Computed values

* aqueous-phase scission of the silicon–oxygen bond in SiF3-OSi(OH)2F (a molecular model for SiO2) by the HF2⁻ ion, 3 additional explicit water molecules, 1 M etchant, associative mechanism: ωB97M-V/C-PCM//B3LYP-D4 (remark: this method missed its lab check; the change with temperature is unreliable) common logarithm of the transition-state theory (TST) rate per bond per second in 1 molar etchant at 80 °C 9.1
* aqueous oxidation of the Si-H bond of Si-H on the dimer of a nine-atom cage cut from Si(100) and capped with H (a cluster model of silicon) by peracetic acid, oxidation by a one-step mechanism, 1 mol dm⁻³ etchant, 3 explicit water molecules added: ωB97M-V/C-PCM//B3LYP-D4 (remark: this method missed its lab check; the change with temperature is unreliable; B3LYP-D4 and ωB97M-V disagree, so the saddle may be misplaced; probably too high, as this functional overestimates saddles with a long O-O bond) common logarithm of the transition-state theory (TST) rate per bond per second in 1 molar etchant at 80 °C -10.3